Crystal  System  Method  Remark  Result
Ru(0001), with a quarter layer of O in hcp hollows (2×2)  C atom (bonded to H and 2 C; one of 9 alike) of intact adsorbed Mo(C6H6)2, coverage 0.99 per nm²  PBEsol ΔSCF on r2SCAN+rVV10 geometries  not checked against measurements; partly dissociated, with a bond stretched by over 18%; at best metastable, as a reacted form is lower; a bond of the surface opens  core-level C 1s binding-energy shift (relative to C bonded to H, 2 C and Mo in gaseous Mo(C6H6)2, after adding the adsorbate-free surface's work function) -0.58 eV
hydroxylated (-111) face of monoclinic-phase ZrO2 bearing 4.5 bridging OH groups per square nanometer  C atom (bonded to H and 2 C; one of 5 alike) of intact adsorbed benzaldehyde, coverage 0.75 per nm²  r2SCAN ΔSCF on r2SCAN+rVV10 geometries  not checked against measurements; a bond of the surface opens  core-level C 1s binding-energy shift (relative to C bonded to H and 2 C in gaseous benzaldehyde, a mean over 5 such atoms) -1.21 eV; initial-state part of the C 1s shift (relative to C bonded to H and 2 C in gaseous benzaldehyde, a mean over 5 such atoms) -0.12 eV; final-state (screening) part of the C 1s shift (relative to C bonded to H and 2 C in gaseous benzaldehyde, a mean over 5 such atoms) -1.09 eV
low-cristobalite SiO2(101) with surface fluorine at an areal density of 4.9 nm⁻²  C atom (bonded to 3 H and N; C-N 1.45 Å; one of 3 alike) of intact adsorbed Hf(NEtMe)4, coverage 0.61 per nm²  HSE06 ΔSCF on r2SCAN+rVV10 geometries  not checked against measurements  C 1s CLS referenced to C bonded to 3 H and N in free Hf(NMeEt)4, average of 4 like atoms 0.39 eV
clean Cu(111) surface  C atom (in CH3; bonded to 3 H, and to 3 Cu of the surface; one of 2 alike) of the adsorbed product of the step AlMe2* → AlMe* + Me* (earlier: AlMe3 monomer dissociates at its bond to Me), coverage 1.14 per nm²  r2SCAN ΔSCF on r2SCAN+rVV10 geometries  not checked against measurements; the product may have lower forms  ΔBE(C 1s) vs. C bonded to 3 H and Al in AlMe3(g) (adsorbate-free surface work function added) -0.91 eV; initial-state part of the C 1s shift (relative to C bonded to 3 H and Al in gaseous AlMe3, after adding the adsorbate-free surface's work function) 2.35 eV; final-state (screening) part of the C 1s shift (relative to C bonded to 3 H and Al in gaseous AlMe3, after adding the adsorbate-free surface's work function) -3.26 eV
hydroxylated (001) face of monoclinic-phase HfO2 bearing 7.6 bridging OH groups per square nanometer  C atom (in C2H6HfN; bonded to 3 H and N; one of 2 alike) of the adsorbed product of the step O-H* + (O)2Hf(NMe2)2* → (O)3Hf(NMe2)* + HNMe2 (earlier: Hf(NMe2)4 binds at O-H and loses NMe2 as HNMe2, then the grafted group loses NMe2 as HNMe2 to another O-H), coverage 0.95 per nm²  PBEsol ΔSCF on r2SCAN+rVV10 geometries  not checked against measurements; the product may have lower forms  C 1s CLS referenced to C bonded to 3 H and N in free Hf(NMe2)4, average of 8 like atoms -0.75 eV
(0001)-oriented β-Si3N4 with surface concentrations of 6.0 × 10¹⁴ NH2/cm² and 6.0 × 10¹⁴ NH/cm²  C atom (in a molecule with no bond to the surface; bonded to H, 2 C and Ru; one of 8 alike) of intact adsorbed Ru(EtCp)2, coverage 0.67 per nm²  HSE06 ΔSCF on r2SCAN+rVV10 geometries  not checked against measurements  core-level C 1s binding-energy shift (relative to C bonded to H, 2 C and Ru in gaseous Ru(EtCp)2, a mean over 8 such atoms) -0.81 eV
bare (100) face of TiN  C atom (bonded to 3 H and N) of intact adsorbed MeNH2, coverage 0.86 per nm²  RPBE ΔSCF on r2SCAN+rVV10 geometries  not checked against measurements  core-level C 1s binding-energy shift (relative to C bonded to 3 H and N in gaseous MeNH2, after adding the adsorbate-free surface's work function) -1.82 eV
Mo(110), with half a layer of O in threefold hollows (2×1)  C atom (in CH3; bonded to 3 H, and to 2 Mo of the surface) of reacted Hf(MeCp)2Me(OMe) (split into C13H17HfO (on Mo and O) and CH3 (on Mo)), coverage 0.55 per nm²  PBEsol ΔSCF on r2SCAN+rVV10 geometries  not checked against measurements; other products may be lower  core-level C 1s binding-energy shift (relative to C bonded to 3 H and Hf in gaseous Hf(MeCp)2Me(OMe), after adding the adsorbate-free surface's work function) 0.45 eV
SiO2 on the (0001) and (000-1) surfaces of 4H-SiC  C atom (bonded to 3 Si at 1.79 to 1.80 Å; 2.0 Å from the defect's centre; 5.9 Å into the 4H-SiC from the interface at the C face (000-1) of 4H-SiC) at a Si vacancy (charge -2; spin moment 2 μB; 3.8 Å into the 4H-SiC from the interface at the C face (000-1) of 4H-SiC) in a stack  HSE06 ΔSCF  atoms' shifts narrowly missed their lab check; one small model of the interface; the mean of any spin-split line  C 1s core-level shift relative to the mean binding energy inside defect-free 4H-SiC -2.61 eV
bare amorphous Al2O3  C atom (in C5H7O2; bonded to O and 2 C; one of 2 alike) of reacted acetylacetone (enol) (split into C5H7O2 (on Al) and H (on O)), coverage 0.90 per nm²  r2SCAN ΔSCF on r2SCAN+rVV10 geometries  not checked against measurements; one small patch, and a learned potential made the glass; other products may be lower; less sure, as electrons probably drifted into a level that the hole pulls down  C 1s binding energy shift referenced to the C bonded to O and 2 C in gas-phase Hacac, C-O bond length 1.25 Å, C-C bond lengths 1.43 to 1.50 Å 0.47 eV; final-state (screening) part of the C 1s shift (relative to C bonded to O and 2 C in gaseous Hacac, C-O 1.25 Å, C-C 1.43 to 1.50 Å) -0.98 eV
clean W(110) surface  C atom (bonded to 2 C and N, and to W of the surface; C-C 1.42 to 1.46 Å, C-N 1.44 Å, C-surface W 2.43 Å) of intact adsorbed benzotriazole, coverage 0.88 per nm²  r2SCAN ΔSCF on r2SCAN+rVV10 geometries  not checked against measurements  core-level C 1s binding-energy shift (relative to C bonded to N and 2 C in gaseous benzotriazole, 1.36, 1.39 and 1.41 Å from its heavy neighbours, after adding the adsorbate-free surface's work function) -1.09 eV; initial-state part of the C 1s shift (relative to C bonded to N and 2 C in gaseous benzotriazole, 1.36, 1.39 and 1.41 Å from its heavy neighbours, after adding the adsorbate-free surface's work function) 1.95 eV; final-state (screening) part of the C 1s shift (relative to C bonded to N and 2 C in gaseous benzotriazole, 1.36, 1.39 and 1.41 Å from its heavy neighbours, after adding the adsorbate-free surface's work function) -3.04 eV
hydroxyl-terminated wurtzite ZnO(0001) with bridging OH at a surface density of 5.6 nm⁻²  C atom (in CHO2; bonded to H and 2 O) of the adsorbed product of the step OH* + HCOOH → O2CH* + H2O, coverage 0.92 per nm²  PBEsol ΔSCF on r2SCAN+rVV10 geometries  not checked against measurements; the slab has an unscreened polarization field; the product may have lower forms; less sure, as electrons probably drifted into a level that the hole pulls down  ΔBE(C 1s) vs. C bonded to H and 2 O in HCOOH(g) -3.86 eV
bare Ta(110)  C atom (in C14H17Ru; bonded to H and 2 C, and to 3 Ta of the surface) of reacted Ru(EtCp)2 (split into C14H17Ru (on Ta) and H (on Ta)), coverage 0.81 per nm²  RPBE ΔSCF on r2SCAN+rVV10 geometries  not checked against measurements; other products may be lower  core-level C 1s binding-energy shift (relative to C bonded to H, 2 C and Ru in gaseous Ru(EtCp)2, the higher in binding energy of 2 such, after adding the adsorbate-free surface's work function) -0.57 eV
4H-SiC  Cl incorporated on the C sublattice paired with Sc incorporated on the Si sublattice, 4H polytype, charge +2, on the C site with 4 Si at 1.89 Å and the Si site with 4 C at 1.88 to 1.89 Å, atom: C with 3 Si at 1.82 to 1.86 Å and 1 Sc at 2.06 Å, 2.1 Å from the defect  HSE06 ΔSCF on r2SCAN geometries  such values missed their lab check  ΔEB(C 1s) relative to the same site in the perfect lattice -0.37 eV; C 1s core-level shift with respect to the site-averaged pristine bulk value -0.40 eV